First-principles data

According to PBEsol, substitutional B on the O site (BO) in zinc(II) oxide (charge +3, B relaxed off the site, like an interstitial beside a vacancy) (remark: from a small supercell, whose images affect the defect strongly) has an interatomic distance between B and the closest of the oxygen atoms neighboring it or its unrelaxed position of 1.39 Å, a distance r(B–O) for the 2nd to 3rd nearest of the O atoms adjacent to B or to its site before relaxation of 1.42 Å, an interatomic distance between B and the closest of the zinc atoms neighboring it or its unrelaxed position of 2.34 Å, a distance r(B–Zn) to the 2nd nearest of the Zn atoms adjacent to B or to its site before relaxation of 2.70 Å, a boron–zinc separation for the 3rd to 4th closest Zn atoms in the combined coordination environment of B and its starting site of 2.78 Å and a 5th shortest B···Zn contact distance among Zn atoms adjacent to B or to its initial position of 4.42 Å.